With LDA, we obtain for the (0001) surface plane of Mg-Au-Ag compound Mg₃Au₂Ag₂ [No. 166] (6.7 Å film) (remark: doubtful: it includes the strain energy of another functional's geometry) a γ_surf of 1.44 J m-2.
Calculations on the (100) surface plane of Sr-In-Al compound Sr₆InAl [No. 139] (14.3 Å film) with PET-OMat-S (machine-learned potential) yield a γ_surf of 0.33 J m-2.
Calculations on the (110) surface plane of K₃NbO₂S₂ [No. 42] (17.2 Å film) with MS-PBEl (remark: doubtful: it includes the strain energy of another functional's geometry) yield a γ_surf of 0.24 J m-2.
Calculations on the (101̄1) surface plane of Ba-Ga compound BaGa₃ [No. 194] (10.9 Å film) with PET-OMat-S (machine-learned potential) yield a γ_surf of 0.49 J m-2.